DFT results

Mn<sub>3</sub>Cs<sub>2</sub>Te<sub>4</sub> (space group Ibam) / r²SCAN / area of the smallest cell lattice-matched to iron (001) to within 2% 82 Å²